H on O's site in a stack of orthorhombic Hf0.5Zr0.5O2 between TiN(111) electrodes (0.9 Å from the electrode's outer plane at interface 1, at a site bonded to 3 Ti + 1 Zr, 6.3×10¹³ per cm²) was studied in LAK (remark: one site in one model; not checked against measurements), where its defect formation energy, E_F set by the metal electrode, μ from the total energies of the H2 and O2 molecules equals 4.90 eV. the reaction Ni(cyclo[CCHCHCHCH])(Cp)* → Ni(Cp)* + cyclo[CCHCHCHCH]* on Ni/Si-terminated NiSi(111) was studied in r²SCAN+rVV10//rev-vdW-DF2 (remark: this method puts whole depositions too far uphill), where its ΔE_r (each adsorbed species calculated separately) equals -0.65 eV. Within rev-vdW-DF2, adsorbed [Rh(acac)(CO)2] on the (111) surface of rhodium (acac: acetylacetonate) is found to have a rhodium–carbon bond length in the adsorbate of 2.03 Å. Within r²SCAN, the asymmetric 44.4° grain boundary (1 -11 5)/(-1 -1 1) (Σ21) in fluorite PtAl2 (remark: not checked against measurements) is found to have an E_GB of 0.91 J m⁻². Within r²SCAN, Ti-substituted HfO2 (monoclinic, P21/c) with a Ti cation fraction of 6.25% (clamped to the polar phase's (001) plane at -1% biaxial strain, in its own lowest orientation, one quasi-random Hf30Ti2O64 cell) (remark: not checked against measurements) is found to have a mean static dielectric constant at fixed strain of 18.4, a static permittivity normal to the film at fixed strain, with its long axis along the film's normal and its twofold axis in the film's plane of 15.5, a mean electronic dielectric constant of 4.70, a minimum principal static dielectric constant (clamped, constant strain) of 14.9, an ε_2^S (static, ε_1^S ≤ ε_2^S ≤ ε_3^S, principal values) of 19.9 and a greatest principal value of the static relative permittivity tensor at zero strain change of 20.5. Within PBE0-D3(BJ)//ωB97X-D3(BJ), the gas-phase dissociative ionization e⁻ + SiMe → Si + CH3⁺ + 2 e⁻ (remark: not checked against measurements) is found to have a thermochemical threshold E_th(0 K) of 12.96 eV. gaseous InC9F6H16NO2 in the saturated vapor over solid In2(C7H10F6NO2)2(Me)4 (C7H10F6NO2 has SMILES COCCNCC([O-])(C(F)(F)F)C(F)(F)F) (molecular crystal, space group P21/c, 2 formula units per primitive cell) was studied in r²SCAN+rVV10//rev-vdW-DF2 (remark: the same calculation in rev-vdW-DF2 missed its lab check on differences between like compounds; melting and decomposition are ignored), where its gas-phase mole fraction at the 1 Torr saturation temperature equals 0.99. one Xe atom on free-standing monolayer h-BN with a ten-atom hole (two fused rings) whose 8 rim atoms each carry one H (the relaxed defect's two sides differ, and one is called the upper, in its physisorption well on the way out below) was studied in r²SCAN+rVV10, where its magnetic moment from the integrated net spin density equals 0.00 μB.